Calculated properties

compound, symmetry, theory, reflectance at 450 nm [%], reflectance at 550 nm [%], reflectance at 633 nm [%], reflectance at 650 nm [%]
Ca-Mg-Pt compound Ca3Mg4Pt4, "Immm, #71", r2SCAN, 48, 57, 62, 63
HfRuRhGe (hafnium ruthenium rhodium germanide), "I-4m2, #119", r2SCAN, 50, 47, 46, 45
La3SeS3, "R-3, #148", r2SCAN+rVV10, 22, 19, 17, 16
Mg-Cu-Al compound MgCu2Al, "P63/mmc, #194", r2SCAN, 60, 71, 63, 61
ZrRh5Si (zirconium rhodium silicide), "P4/mmm, #123", r2SCAN, 55, 50, 55, 56
Mn-Fe-Sn compound MnFe2Sn3, "Cmmm, #65", r2SCAN, 45, 54, 54, 54
Ca-Sc-Al compound CaSc4Al5, "P4/mmm, #123", r2SCAN, 56, 59, 59, 60
Y-Au-Zn compound YAu9Zn3, "C2/m, #12", r2SCAN, 57, 68, 75, 75